At the r2SCAN level, Cr on In's site in zinc-blende InP (space group F-43m) (net spin 2 μB at charge +1 and 3 μB at charge 0) (remark: may be a broken-symmetry spin state; this method missed its lab check) shows a transition level above valence band (+1/0) of 0.30 eV and a transition level below conduction band (+1/0) of 0.73 eV. In experiments on InP (F-43m), the defect level above the valence band is 0.61 eV (for Cr, donor, Cr4+/Cr3+, DLTS and DLOS) and the defect level above the valence band is 0.56 eV (for Cr, donor, Cr4+/Cr3+, temperature-dependent Hall effect).
At the HSE06 on r2SCAN geometries level, an O atom (bonded to 3 Ga and 1 Zn; 3.03 Å from the defect) at interstitial H (charge -1; as H on metal; nearest metals In at 1.8 Å, In at 3.0 Å, Ga at 3.1 Å, Ga at 3.2 Å and Ga at 3.2 Å) in amorphous InGaZnO_x (In/Ga/Zn molar ratio 1/4/1) (remark: such values missed their lab check; a learned potential made the glass; usually not the lowest form at this charge; includes a lasting rearrangement of the glass) shows a quadrupole coupling C_Q of ¹⁷O of -2.00 MHz.